{"compound": "RbCaH3", "space_group": "Pm-3m", "method": "GGA-PBE", "calculated lowest direct bandgap [eV]": 3.28}
{"compound": "SiAs2O4F2", "space_group": "P1", "method": "GGA-PBE", "calculated lowest direct bandgap [eV]": 5.22}